First-principles data

Crystal; Symmetry; Functional; Result
orthorhombic indium aluminum nitride In2AlN3; Cmc2_1, no. 36; r2SCAN; "crystal density 6.06 g/cc; decomposition energy (negative if stable) 44 meV/atom; cohesive energy (E_coh) 4.36 eV atom⁻¹"
HfZrO4; P21/c; r²SCAN+rVV10; "crystal density 7.31 g/cc; decomposition energy (negative if stable) 65 meV/atom; cohesive energy (E_coh) 7.78 eV atom⁻¹"
hexagonal vanadium gallium nitride V2GaN; P6_3/mmc, no. 194; r2SCAN; "crystal density 6.61 g/cc; decomposition energy (negative if stable) 7 meV/atom; cohesive energy (E_coh) 5.11 eV atom⁻¹; electronic density of states at the Fermi level N(E_F) 0.68 per eV per atom"
orthorhombic scandium zirconium nitride Sc2ZrN2; Immm, no. 71; r2SCAN; "crystal density 4.90 g/cc; decomposition energy (negative if stable) 68 meV/atom; cohesive energy (E_coh) 6.35 eV atom⁻¹; electronic density of states at the Fermi level N(E_F) 0.51 per eV per atom"